Calculated properties

r2SCAN gives a Zn atom (bonded to 4 O; 3.60 Å from the defect) at interstitial H (charge +1; as a hydroxyl; nearest metals Zn at 2.5 Å, Ga at 2.5 Å, Zn at 2.6 Å, Zn at 2.9 Å and Zn at 3.1 Å) in a-GaZnO (Ga:Zn = 1:2) (remark: such values missed their lab check; a learned potential made the glass) a C_Q (e²qQ/h) of ⁶⁷Zn of 17.5 MHz and an EFG asymmetry parameter η of 0.66. r2SCAN on HSE06 geometries gives Mg on Si's site in 3C-SiC (F-43m) (3C polytype, charge 0, spin 1, about C3v symmetry, nucleus: Si with 4 C at 1.89 Å, 3.43 Å from the atom with the most spin, mean of 3 alike) a ∫(ρ↑ − ρ↓) dV over the atom's Voronoi cell of -0.001 electrons.